One S atom captured by the N monovacancy in TiAlN₂ (I4₁/amd) (S environment Al_3Ti_3N_2) was studied in r²SCAN, where its shortest S-Al distance equals 2.19 Å, its shortest S-Ti distance equals 2.27 Å, its shortest S-N distance equals 2.84 Å and its distance of S from the nearest ideal N site (a vacated one) equals 0.02 Å.